First-principles data

ZrNb2WS8 (P3m1); GFN1-xTB (tight binding) (remark: doubtful: it relaxed to a cell whose proportions differ from the given one's by over 8%); cell volume per atom: 17.9 Å3/atom
tetragonal Cs2KWBrCl5 (I4mm, tetragonal); BEEF-vdW; calculated band-gap energy: 0.00 eV
Pb2SnI6 (R-3m); rev-vdW-DF2; formation energy: -0.90 eV/atom
tetragonal CrRh2Ni9 (P4/mmm, tetragonal); HISS; calculated band-gap energy: 0.00 eV